Task: estimate the r2SCAN result for Li4Tl3Pb (I4/mmm).
Answer: 6s-projected electron count per Tl site in the occupied bands 1.5, barycentre of the filled part of the Tl 6s band referenced to the Fermi energy -6.39 eV, 6p-projected electron count per Tl site in the occupied bands 2.2, barycentre of the filled part of the Tl 6p band referenced to the Fermi energy -2.23 eV, 6s-projected electron count per Pb site in the occupied bands 1.6 and barycentre of the filled part of the Pb 6s band referenced to the Fermi energy -8.44 eV

Q: What does r2SCAN give for V4CuAuC2 (P-6m2)?
A: The 2p-projected electron count per C site in the occupied bands is 3.3 and the barycentre of the filled part of the C 2p band referenced to the Fermi energy is -4.65 eV.

Q: What does r2SCAN give for Pd3Ag2Se2 (C2/m)?
A: The 4d-projected electron count per Pd site in the occupied bands is 9.3, the barycentre of the filled part of the Pd 4d band referenced to the Fermi energy is -2.71 eV, the 4d-projected electron count per Ag site in the occupied bands is 9.9, the barycentre of the filled part of the Ag 4d band referenced to the Fermi energy is -4.17 eV, the 4p-projected electron count per Se site in the occupied bands is 4.4 and the barycentre of the filled part of the Se 4p band referenced to the Fermi energy is -4.33 eV.

Task: estimate the r2SCAN result for TlAg2AuF8 (P-1).
Answer: 5d-projected electron count per Au site in the occupied bands 8.7, occupied Au 5d band centre relative to the VBM -4.14 eV, 2p-projected electron count per F site in the occupied bands 5.6 and occupied F 2p band centre relative to the VBM -3.93 eV

Q: What does r2SCAN give for CaZnGa3 (I4mm)?
A: The 3d-projected electron count per Zn site in the occupied bands is 9.9, the barycentre of the filled part of the Zn 3d band referenced to the Fermi energy is -7.82 eV, the 4s-projected electron count per Ga site in the occupied bands is 1.2, the barycentre of the filled part of the Ga 4s band referenced to the Fermi energy is -6.49 eV, the 4p-projected electron count per Ga site in the occupied bands is 2.6 and the barycentre of the filled part of the Ga 4p band referenced to the Fermi energy is -3.41 eV.

Task: estimate the r2SCAN+U result for V5W(PO4)6 (P1).
Answer: 3d-projected electron count per V site in the occupied bands 3.2, occupied V 3d band centre relative to the VBM -2.06 eV, 5d-projected electron count per W site in the occupied bands 3.3, occupied W 5d band centre relative to the VBM -6.44 eV, 3p-projected electron count per P site in the occupied bands 1.0 and occupied P 3p band centre relative to the VBM -7.51 eV

Q: What does r2SCAN give for NaRuO2 (C2/m)?
A: The 4d-projected electron count per Ru site in the occupied bands is 6.4, the barycentre of the filled part of the Ru 4d band referenced to the Fermi energy is -2.69 eV, the 2p-projected electron count per O site in the occupied bands is 5.0 and the barycentre of the filled part of the O 2p band referenced to the Fermi energy is -5.26 eV.

Q: What does r2SCAN give for La4Ru2Pd (Fdd2)?
A: The 4d-projected electron count per Pd site in the occupied bands is 9.3 and the barycentre of the filled part of the Pd 4d band referenced to the Fermi energy is -3.23 eV.

Task: estimate the r2SCAN+rVV10 result for LaScSb (P4/nmm).
Answer: 5d-projected electron count per La site in the occupied bands 2.3, barycentre of the filled part of the La 5d band referenced to the Fermi energy -1.86 eV, 4f-projected electron count per La site in the occupied bands 0.1, barycentre of the filled part of the La 4f band referenced to the Fermi energy -1.64 eV, 3d-projected electron count per Sc site in the occupied bands 1.9 and barycentre of the filled part of the Sc 3d band referenced to the Fermi energy -1.23 eV

Task: estimate the r2SCAN+U result for NaUICl4 (C2/m).
Answer: 6d-projected electron count per U site in the occupied bands 2.2, 5f-projected electron count per U site in the occupied bands 2.8, occupied U 5f band centre relative to the VBM -0.76 eV, 5p-projected electron count per I site in the occupied bands 5.2, occupied I 5p band centre relative to the VBM -1.21 eV and 3p-projected electron count per Cl site in the occupied bands 5.4

Q: What does r2SCAN give for MoCrFe (Imma)?
A: The 4d-projected electron count per Mo site in the occupied bands is 5.3, the barycentre of the filled part of the Mo 4d band referenced to the Fermi energy is -2.54 eV, the 3d-projected electron count per Cr site in the occupied bands is 5.2, the barycentre of the filled part of the Cr 3d band referenced to the Fermi energy is -2.20 eV, the 3d-projected electron count per Fe site in the occupied bands is 6.7 and the barycentre of the filled part of the Fe 3d band referenced to the Fermi energy is -2.77 eV.

Q: What does r2SCAN give for Ru2InSn (P4/mmm)?
A: The 4d-projected electron count per Ru site in the occupied bands is 7.6, the barycentre of the filled part of the Ru 4d band referenced to the Fermi energy is -1.91 eV, the 5s-projected electron count per In site in the occupied bands is 0.9, the barycentre of the filled part of the In 5s band referenced to the Fermi energy is -6.66 eV, the 5p-projected electron count per In site in the occupied bands is 2.0 and the barycentre of the filled part of the In 5p band referenced to the Fermi energy is -3.82 eV.

Task: estimate the r2SCAN result for KNaPrNbO5 (P4/nmm).
Answer: 3p-projected electron count per K site in the occupied bands 6.0, occupied K 3p band centre relative to the VBM -12.69 eV, 5d-projected electron count per Pr site in the occupied bands 1.2, occupied Pr 5d band centre relative to the VBM -2.54 eV, 4d-projected electron count per Nb site in the occupied bands 2.6 and occupied Nb 4d band centre relative to the VBM -3.33 eV

Task: estimate the r2SCAN result for Na4CuAuP2 (C2/m).
Answer: 3d-projected electron count per Cu site in the occupied bands 9.8, occupied Cu 3d band centre relative to the VBM -2.49 eV, 5d-projected electron count per Au site in the occupied bands 9.7, occupied Au 5d band centre relative to the VBM -4.57 eV, 3p-projected electron count per P site in the occupied bands 4.5 and occupied P 3p band centre relative to the VBM -2.09 eV

Task: estimate the r2SCAN result for K2Pt(H2O2)(CN)4 (C2/c).
Answer: 2p-projected electron count per O site in the occupied bands 4.4, occupied O 2p band centre relative to the VBM -4.91 eV, 2p-projected electron count per N site in the occupied bands 3.6, occupied N 2p band centre relative to the VBM -3.81 eV, 1s-projected electron count per H site in the occupied bands 0.3 and occupied H 1s band centre relative to the VBM -7.85 eV

Q: What does r2SCAN give for MnPd3Ag (P2_1/m)?
A: The 3d-projected electron count per Mn site in the occupied bands is 5.4, the barycentre of the filled part of the Mn 3d band referenced to the Fermi energy is -3.21 eV, the 4d-projected electron count per Pd site in the occupied bands is 9.5, the barycentre of the filled part of the Pd 4d band referenced to the Fermi energy is -2.54 eV, the 4d-projected electron count per Ag site in the occupied bands is 9.8 and the barycentre of the filled part of the Ag 4d band referenced to the Fermi energy is -4.69 eV.

Task: estimate the r2SCAN result for Y2RhSn (P4/mmm).
Answer: 5p-projected electron count per Sn site in the occupied bands 2.9 and barycentre of the filled part of the Sn 5p band referenced to the Fermi energy -2.58 eV

Task: estimate the r2SCAN result for La3Pd2Sn7 (Cmmm).
Answer: 5s-projected electron count per Sn site in the occupied bands 1.4, barycentre of the filled part of the Sn 5s band referenced to the Fermi energy -7.40 eV, 5p-projected electron count per Sn site in the occupied bands 2.6 and barycentre of the filled part of the Sn 5p band referenced to the Fermi energy -2.76 eV

Q: What does r2SCAN give for Ti3FePd2Al3 (P-62m)?
A: The 3d-projected electron count per Ti site in the occupied bands is 2.9, the barycentre of the filled part of the Ti 3d band referenced to the Fermi energy is -2.08 eV, the 3d-projected electron count per Fe site in the occupied bands is 6.9, the barycentre of the filled part of the Fe 3d band referenced to the Fermi energy is -2.44 eV, the 4d-projected electron count per Pd site in the occupied bands is 9.3 and the barycentre of the filled part of the Pd 4d band referenced to the Fermi energy is -4.03 eV.

Task: estimate the r2SCAN result for La2Pd4Ga3Sb (P-4m2).
Answer: 5p-projected electron count per Sb site in the occupied bands 3.3 and barycentre of the filled part of the Sb 5p band referenced to the Fermi energy -3.69 eV

Task: estimate the r2SCAN result for Ag3GaAl2 (P2_1/m).
Answer: 3p-projected electron count per Al site in the occupied bands 2.3 and barycentre of the filled part of the Al 3p band referenced to the Fermi energy -4.20 eV

Task: estimate the r2SCAN result for Co2Al3 (I4/mmm).
Answer: 3d-projected electron count per Co site in the occupied bands 8.0, barycentre of the filled part of the Co 3d band referenced to the Fermi energy -2.16 eV, 3p-projected electron count per Al site in the occupied bands 2.3 and barycentre of the filled part of the Al 3p band referenced to the Fermi energy -4.49 eV

Task: estimate the r2SCAN result for Ta2Ru3Sn2 (R3m).
Answer: 5p-projected electron count per Sn site in the occupied bands 2.8 and occupied Sn 5p band centre relative to the VBM -3.79 eV

Task: estimate the r2SCAN+rVV10 result for PtBi4 (C2/c).
Answer: 5d-projected electron count per Pt site in the occupied bands 9.0, barycentre of the filled part of the Pt 5d band referenced to the Fermi energy -3.69 eV, 6s-projected electron count per Bi site in the occupied bands 1.9, barycentre of the filled part of the Bi 6s band referenced to the Fermi energy -11.05 eV, 6p-projected electron count per Bi site in the occupied bands 3.1 and barycentre of the filled part of the Bi 6p band referenced to the Fermi energy -2.92 eV